Computed values

Task: estimate the rev-vdW-DF2 result for Ir(cod)Cp adsorbed on Ir(211) precovered with 7.7 CO per nm² (1.82 nm² cell, cod: 1,5-cyclooctadiene).
Answer: nearest-neighbour C_ads–Ir_surf distance 2.22 Å, maximum Ir–C bond distance in the adsorbate 2.45 Å and maximum C–C bond distance in the adsorbate 1.54 Å

Task: estimate the r2SCAN molecular dynamics result for one impact of a neutral 25 eV Ar atom on SiO2 α-quartz (0001) with 9.7 geminal Si–OH per nm², following replacement of 9.7 OH per nm² with F (polar angle 0°, aim 0.1 Å from highest Si, trajectory clearing F at 1.3 Å above the top by 0.91 Å and Si at the top by 0.10 Å, T_slab = 0 K) (remark: the total energy wasn't well conserved; one trajectory, not a mean).
Answer: maximum E_recoil over all Si atoms of the slab 1.87 eV, maximum E_recoil over all O atoms of the slab 1.86 eV and maximum E_recoil over all F atoms of the slab 10.61 eV

Task: estimate the r2SCAN+rVV10 result for the reaction N-H* + SiH3(NsBu2) → N-SiH3* + HNsBu2 (first ligand exchange; NsBu2 = di-sec-butylamido) on β-Si3N4(0001) slab with 6.0 NH2 and 6.0 NH surface sites per nm² (in-plane supercell area of 1.50 nm²) (remark: not checked against measurements).
Answer: reactant adsorption energy (negative if bound) -0.64 eV, E_rxn (non-interacting reactants to non-interacting products) -0.42 eV, reaction energy ΔEr before product desorption, referenced to the separated reactants -0.64 eV and gaseous product desorption energy 0.22 eV

Q: What does PBEsol on HSE06 geometries give for a Sn–Y defect pair (Sn_Hf–Y_Hf) in monoclinic HfO2 (charge 0, spin 1/2, about C1 symmetry, nucleus: O with 1 Sn at 2.01 Å, 1 Hf at 2.10 Å, 1 O at 2.23 Å and 1 Y at 2.39 Å, 2.23 Å from the atom with the most spin)?
A: The ¹⁷O isotropic hyperfine coupling constant is -26.8 MHz, the ¹⁷O anisotropic HFCC A_aniso (A∥ = A_iso + 2A_aniso) is -50.8 MHz, the electric quadrupole interaction constant eQV_zz/h of O-17 is 5.83 MHz and the ∫(ρ↑ − ρ↓) dV over the atom's Voronoi cell is 0.329 electrons.

Q: What does r²SCAN give for interstitial C paired with Ti substituting for Al in cubic AlRu [Pm-3m, no. 221] (CsCl structure, 108-atom host supercell) (remark: not checked against measurements)?
A: The binding energy of the lowest-energy configuration found (positive = attractive) is -0.007 eV.

Task: estimate the RPBE on rescaled rev-vdW-DF2 geometries result for F at a subsurface interstitial site of Al-terminated NiAl(100) (1.5 F atoms/nm², lowest-energy site within 2.15 Å below the surface) (remark: the same calculation in rev-vdW-DF2 missed its lab check on pure metals; the clean slab may be magnetic).
Answer: fluorine incorporation energy for μ_F = E(HF) − ½ E(H2) (gas-phase references, negative if exothermic) 2.09 eV

Q: What does r²SCAN give for cubic BaF2 [Fm-3m, no. 225] (fluorite structure, uniaxial tension along [100], all other stress components relaxed)?
A: The energy relative to the unstrained structure at 15% tensile strain is 91.6 meV atom⁻¹.

Q: What does transition-state theory on RPBE//r2SCAN+rVV10 give for the etch step (*Ge)SiH2Cl + H2O(g) → *GeH + SiH2Cl(OH)(g) (H2O breaking the last Si-Ge back bond) on Ge(111):H (1 H per top Ge) (simulation cell of 1.25 nm²) (remark: r2SCAN+rVV10 missed its lab check on barriers)?
A: The decadic logarithm of the barrier-crossing frequency per vacant site in s⁻¹ from the gas at 1 Torr and 25 °C is -19.3, the decadic logarithm of the barrier-crossing frequency per vacant site in s⁻¹ from the gas at 1 Torr and 250 °C is -10.4 and the decadic logarithm of the barrier-crossing frequency per vacant site in s⁻¹ from the gas at 1 Torr and 600 °C is -5.6.

Task: estimate the r2SCAN+rVV10//rev-vdW-DF2 result for SiH4(ads) → SiH3(ads) + H(ads) on acac-precovered (2.6 nm⁻²) Co/Si-terminated CoSi(100) (1.56 nm² cell, acac: acetylacetonate) (remark: not checked against measurements; the slab's lower magnetic state isn't used).
Answer: reaction energy at infinite separation of the adsorbed species 0.16 eV

Q: What does RPBE//rev-vdW-DF2 give for the reaction TiBr4* → TiBr3* + Br* on Al-terminated γ-TiAl(110) precovered with 17.5 Al per nm² (1.37 nm² cell)?
A: The barrier height from the adsorbed reactant to the transition state is 0.14 eV, the TS energy vs. gas-phase reactant is -0.24 eV and the transition-state energy relative to that on the clean surface, both referenced to the gas phase is 0.65 eV.

Task: estimate the LAK on r2SCAN geometries result for an O atom (bonded to 3 In and 1 Ga; 2.70 Å from the defect) at an O vacancy with one H 3.5 Å away (charge -1; as H on metal; the missing O was bonded to 1 Ga and 3 Zn; the metals nearest to the vacant site are Zn at 1.5 Å, Ga at 1.7 Å, Zn at 2.0 Å, In at 3.3 Å and Ga at 3.5 Å) in amorphous In-Ga-Zn oxide (In:Ga:Zn = 3:2:1) (remark: such values missed their lab check; a learned potential made the glass; metals trap two of the electrons, and in HSE06 such forms are almost never as stable as charge +1).
Answer: C_Q (e²qQ/h) of ¹⁷O 2.70 MHz

Task: estimate the r2SCAN on HSE06 geometries result for substitutional Os on the Ga site (Os_Ga) in GaN (charge 0, spin 1/2, about Cs symmetry, nucleus: N with 3 Ga at 1.93 to 1.96 Å and 1 Os at 1.98 Å, 1.98 Å from the atom with the most spin).
Answer: ¹⁴N nuclear quadrupole coupling constant -0.77 MHz and ∫(ρ↑ − ρ↓) dV over the atom's Voronoi cell 0.042 electrons

Q: What does RPBE give for the Σ = 5 (210) symmetric tilt boundary about [001] in fcc copper decorated with substitutional zinc (one Zn per 0.14 nm² of grain boundary, 0 K tensile test along the boundary normal without Poisson contraction, 30-site bicrystal, smallest width 3.6 Å, boundary separation 12 Å, strain referenced to the pristine bicrystal length, tensile positive)?
A: The normal stress at 0% strain is -1.7 GPa, the normal stress at 3% strain is 2.3 GPa, the normal stress at 6% strain is 5.7 GPa, the normal stress at 9% strain is 8.6 GPa, the normal stress at 12% strain is 11.0 GPa and the normal stress at 15% strain is 12.6 GPa.

Task: estimate the HSE06 on r2SCAN geometries result for a Ga atom (bonded to 5 O; 3.81 Å from the defect) at an O vacancy (charge +2; the missing O was bonded to 3 Ga; nearest metals Ga at 1.8 Å, Ga at 2.1 Å, Ga at 2.8 Å, In at 3.1 Å and Ga at 3.5 Å) in indium gallium oxide (amorphous, 1 In per 2 Ga) (remark: such values missed their lab check; a learned potential made the glass).
Answer: nuclear quadrupole coupling constant C_Q of ⁷¹Ga -10.4 MHz

Q: What does HSE06 give for H in an interstitial position (H_i) in cubic BN [F-43m, no. 216] (overall spin moment 1 μB when the defect charge is 0, 0 μB when it is -1, metastable arrangement when it is -1)?
A: The ΔQ in the one-dimensional configuration coordinate diagram (0/-1) is 0.88 amu^½ Å and the largest atomic displacement between the 0 and -1 charge states is 0.17 Å.

Task: estimate the LAK on r2SCAN geometries result for an O atom (bonded to 3 In; 2.79 Å from the defect) at an O vacancy holding two H (charge 0; as two H on metals; the missing O was bonded to 4 In; nearest metals In at 2.1 Å, In at 2.2 Å, In at 2.4 Å, In at 2.9 Å and In at 3.9 Å) in glassy In2O3 (remark: such values missed their lab check; a learned potential made the glass).
Answer: C_Q (e²qQ/h) of ¹⁷O 4.75 MHz

Q: What does ωB97M-V/SMD//B3LYP-D4 with no outer waters give for [Pd(C2O4)2]2- in aqueous media (square planar, singlet, ligand bound by 4 carboxyl O; ligand, in any protonation state: oxalate)?
A: The HOMO energy is -9.502 eV, the energy of the lowest unoccupied molecular orbital (which may be diffuse) is 0.309 eV, the ΔG_solv (implicit solvent) is -690.8 kJ mol⁻¹ and the electric dipole moment with respect to the center of mass is 0.00 D.

Q: What does HSE06 give for substitutional Ta on the Si site (Ta_Si) in 4H-CSi [P63mc, no. 186] (4H polytype, charge 0, spin 1/2, on the quasi-cubic site of Si, about C1 symmetry, nucleus: Ta with 5 C at 2.02 to 2.92 Å, part of the defect and with the most spin) (remark: transition-metal guests' couplings missed their lab check; not fully relaxed; much of the isotropic part may be the PAW potential's error; the PAW potential made test molecules' isotropic parts too large; the orbital term is left out, and may be large; the isotropic part lacks core polarization; in a test radical the isotropic part was over 25% off the all-electron value)?
A: The tantalum-181 hyperfine A-tensor principal value closest to zero is -138 MHz, the principal ¹⁸¹Ta HFCC (second largest in magnitude) is -211 MHz and the ¹⁸¹Ta A-tensor principal component with the largest absolute value is -315 MHz.

Task: estimate the DD-PBE0 + transition-state theory with r2SCAN prefactors result for interstitial H in amorphous In-Zn oxide (In:Zn = 5:1) (174-atom sample no. 5) (remark: a learned potential made the glass; the activation energy is too high, to judge by measurements).
Answer: log₁₀(D₀ / cm² s⁻¹) for charge state +1, 100–400 °C -0.3

Task: estimate the RPBE//rev-vdW-DF2 result for the dissociation of adsorbed CH3Cl into adsorbed CH3 and Cl on Rh(100).
Answer: barrier height from the adsorbed reactant to the transition state 0.88 eV and TS energy vs. gas-phase reactant 0.87 eV

Task: estimate the transition-state theory with Eckart tunneling on PBE0-D3(BJ)//ωB97X-D3(BJ) result for the reaction of GeCl4 with CH3SH to form GeCl3SCH3 and HCl in the gas phase (remark: the same calculation in ωB97M-V missed its lab check on rates).
Answer: log₁₀ of the second-order rate constant (cm³ molecule⁻¹ s⁻¹) in the infinite-pressure limit at 100 °C -25.1, log₁₀ of the second-order rate constant (cm³ molecule⁻¹ s⁻¹) in the infinite-pressure limit at 200 °C -22.8, log₁₀ of the second-order rate constant (cm³ molecule⁻¹ s⁻¹) in the infinite-pressure limit at 300 °C -21.2 and log₁₀ of the second-order rate constant (cm³ molecule⁻¹ s⁻¹) in the infinite-pressure limit at 400 °C -20.1

Q: What does RPBE on r2SCAN geometries give for substitutional Cd on the Mo site (Cd_Mo) in hexagonal MoP [P-6m2, no. 187] (chemical potentials bounded by the elemental phases or spontaneous vacancy formation, competing compounds not considered) (remark: not checked against measurements)?
A: The heat of solution of bulk cadmium at the Mo-rich limit is 3.69 eV and the heat of solution of bulk cadmium at the P-rich limit is 2.43 eV.

Q: What does r²SCAN give for a Zn atom (neighbours O at 1.91, 1.94, 1.98 and 2.15 Å; nearest metal Zn at 2.89 Å; 2.56 Å from the defect) at interstitial H (charge +1; as a hydroxyl; nearest metals Ga at 2.3 Å, Zn at 2.6 Å, Zn at 2.6 Å, Ga at 3.1 Å and Zn at 3.1 Å) in gallium zinc oxide (amorphous, 2 Ga per 1 Zn) (remark: not checked against measurements; a learned potential made the glass; without the cell's charged background, about 0.2 eV higher per unit of positive charge; with the core hole its sign may differ)?
A: The initial-state Zn 1s binding energy relative to the average for zinc in the defect-free film is 0.14 eV and the Zn 1s BE shift (initial state only, same atom, defective minus pristine) is 0.63 eV.

Task: estimate the PBEsol result for the band of the bend of OH bonded to Ga and In (the lower in wavenumber of 2 such; one mode per cell) at the reacting site before the step O-GaMe2* + H2O → O-GaMe(OH)* + CH4 (earlier: GaMe3 binds at O-H and loses Me as CH4) on amorphous InGaZnO4 with 6.9 OH per nm² (1.2 nm² cell) (remark: not checked against measurements; one small patch, and a learned potential made the glass; noisy force constants).
Answer: IR intensity per cell with the field normal to the surface 0.8 km/mol